formula	space group	system	method	vacuum work function [eV]
ScCo2CP	Cmcm	(112) surface, ending in Co over P	DFT-r2SCAN	4.37
Heusler Ru2MnGa	Fm-3m	(100) surface, ending in MnGa over 2 Ru	DFT-r2SCAN	3.40
(0001)-oriented Ti₂S₃ surface	R3̄	terminated by 3 S over 3 Ti	DFT-r2SCAN	5.63
(1 0 1)-oriented AlGaMn surface	P4₂/mmc	terminated by Mn over 2 Al	DFT-r2SCAN	4.19
BiHgN	P-1	(011) surface, ending in Hg (out of BiHg) over N	r²SCAN+rVV10	4.35
(1 0 0)-oriented CuCa₂ surface	Pnma	terminated by Cu over 2 Ca	r²SCAN+rVV10	2.95
(0 0 1)-oriented orthorhombic RuZrP surface	-	terminated by Ru over P	DFT-r2SCAN	3.91
(0 0 1)-oriented Al₃Ca₈ surface	P1̄	terminated by half a layer of Ca over 3 Ca	DFT-r2SCAN	2.56
SrAg4Sb2	R-3m	(10-14) surface, ending in Ag over Ag and SrSb2	DFT-r2SCAN	3.82
ZrNb5C5	C2/m	(001) surface, ending in NbC over NbC and ZrC	DFT-r2SCAN	3.66
Sr3YMg4	P4/mmm	(101) surface, ending in Mg over Sr and Mg	DFT-r2SCAN	3.01
(1 1 0)-oriented Ta₃Zr₃N surface	Fd3̄m	terminated by half a layer of Ta over 2 Zr	DFT-r2SCAN	3.55
(1 0 0)-oriented In₄PtIrBa₂ surface	Amm2	terminated by half a layer of In over In and BaIr	DFT-r2SCAN	4.15
Cr6C2N	P-31m	(10-10) surface, ending in Cr2N over Cr2C	DFT-r2SCAN	3.63
(1 0 0)-oriented ZnAu₃Mg₂ surface	P4/mmm	terminated by half a layer of Au over Mg₂Zn	DFT-r2SCAN	4.46
Ti3Ni4	R-3	(10-11) surface, ending in Ni over Ti2Ni	DFT-r2SCAN	4.26
chalcopyrite CdSnAs2	I-42d	(101) surface, ending in As over Cd, As and Sn	r²SCAN+rVV10	4.48
(1 1 0)-oriented C15 Laves phase Pd₂Ba surface	-	terminated by Pd over BaPd	DFT-r2SCAN	3.31
CoPd3	P4/mmm	(102) surface, ending in Pd over CoPd	DFT-r2SCAN	4.94
(101̄0)-oriented GaIn₂Mg₃Ca₃ surface	P6̄2m	terminated by Ca over In	DFT-r2SCAN	3.18
Al5O8	P63mc	(10-13) surface, ending in 2 O over Al, 4 O (out of AlO6) and AlO2	DFT-r2SCAN	7.23
CoRu3	P-6m2	(10-11) surface, ending in Ru over Ru and Co	DFT-r2SCAN	4.80
Y2Fe17C3	R-3m	(11-20) surface, ending in Y2Fe5C over 2 Fe	DFT-r2SCAN	3.66
(1 0 0)-oriented CrTa₂B₂ surface	P4/mbm	terminated by Cr over B	DFT-r2SCAN	3.80
(1 1 0)-oriented Cu3Au-type Pb₃Na surface	-	terminated by 2 Pb over NaPb	DFT-r2SCAN	3.89
(0 0 1)-oriented Cr₂LaSi₂C surface	P4/mmm	terminated by La over Si	DFT-r2SCAN	2.69
(1 0 1)-oriented Co₂CaGe₂ surface	I4/mmm	terminated by half a layer of Ca over Co	DFT-r2SCAN	3.25
(101̄0)-oriented Ag₅Sr surface	P6/mmm	terminated by Ag over 2 Ag	DFT-r2SCAN	4.13
CrFe3Al2	Cmmm	(021) surface, ending in half a plane of Fe over Al and Fe	DFT-r2SCAN	4.15
(0 1 0)-oriented AgCa₂Sr surface	Cmcm	terminated by Sr over 2 Ca	DFT-r2SCAN	2.72
(0 0 1)-oriented CoTiSi surface	Pnma	terminated by Co over Si	DFT-r2SCAN	4.49
(1 0 0)-oriented FeMn₂Ge surface	F4̄3m	terminated by MnGe over MnFe	DFT-r2SCAN	3.78